formula; space group; system; theory; result
CaLa5S8; I-4; neutral Ca-on-La antisite (site 1 of 2), 28-atom cell, from the pure elements; DFT (r2SCAN); ΔE_f -0.1 eV
Ta3W4Mo2; P-3m1; -; DFT (PBEsol); "N(E) within ~0.2 eV of E_F 0.464 states/eV per atom; VRH shear modulus G 113.1 GPa; E_VRH 298.2 GPa; C11 414.8 GPa; C12 200.7 GPa; C13 202.9 GPa"
Y2Ni3ZnGe4; P-4m2; Al(Zn), 1/4 substitution; DFT (PBEsol); N(E) within ~0.4 eV of E_F 0.395 states/eV per atom
Mg3LuSc2N3O3; C2/m; -; DFT (PBEsol); volume 11 A^3/atom